bare Cu(111), As atom (bonded to 3 Cl, and to Cu of the surface) of intact adsorbed AsCl3, coverage 1.14 per nm²; r2SCAN+rVV10 (remark: at best metastable, as a reacted form is lower); shortest bond length As-Cl: 2.21 Å; longest bond length As-Cl: 2.32 Å; bond length As-Cu (to the surface): 2.32 Å; height above the adsorbate-free surface's top heavy atom: 2.3 Å